Computed values

Within GGA-PBEsol, a Hf atom occupying a Zr lattice site (HfZr) in Zn3AuNiPtZr3 [P3] (1/9 substitution) is found to have a density of states within about 0.4 eV of the Fermi level of 0.599 states/eV per atom. TiHf3Se5Te3 [P3m1] was studied in HSE03, where its density of states within about 0.4 eV of the Fermi level equals 0.206 states/eV per atom. Within LDA, As substituting for Sn in AuAgSn4 [C2/m] (1 in 16) is found to have a density of states within about 0.4 eV of the Fermi level of 0.427 states/eV per atom. P substituting for N in CsBiN [C2/m] (1 in 8) was studied in r²SCAN, where its density of states within about 0.4 eV of the Fermi level equals 0.513 states/eV per atom. A neutral Mo-on-Nb antisite in NbMoO4 [I-4m2] (30-atom cell) was studied in r²SCAN, where its density of states within about 0.4 eV of the Fermi level equals 0.295 states/eV per atom. Within HSE, a Sc atom occupying a Lu lattice site (ScLu) in Pt2LuSi2 [P4/nmm] (1/8 substitution) is found to have a density of states within about 0.4 eV of the Fermi level of 0.363 states/eV per atom. Within r²SCAN, Cu substituting for Mn in Sc2MnGe2 [P4/mbm] (1 in 6) (remark: not the ground state) is found to have a density of states within about 0.4 eV of the Fermi level of 0.527 states/eV per atom, a spin polarisation near the Fermi level of -12.08 %, a net spin moment of the cell of 18.28 μB and a largest spin moment on one atom of 3.903 μB. Within r²SCAN, La2InSi2 [P4/mbm] is found to have a density of states within about 0.4 eV of the Fermi level of 0.438 states/eV per atom. An O atom occupying a N lattice site (ON) (site 2 of 3) in MoNb2N3 [P-6m2] (1/24 substitution) was studied in HISS (remark: doubtful: the cells may differ in a second way, such as a distortion that only some of them made, so their differences needn't come from the stated change), where its density of states within about 0.4 eV of the Fermi level equals 0.232 states/eV per atom. Pt8Ti [I4/mmm] was studied in rev-vdW-DF2, where its density of states within about 0.4 eV of the Fermi level equals 0.836 states/eV per atom. Within r²SCAN, C substituting for N in Ti4ZnInN2 [P-6m2] (1 in 8) is found to have a density of states within about 0.4 eV of the Fermi level of 0.437 states/eV per atom. Within optB88-vdW, an Al atom occupying a Ge lattice site (AlGe) in PtSrBaGe [R3m] (1/7 substitution) is found to have a density of states within about 0.4 eV of the Fermi level of 0.796 states/eV per atom.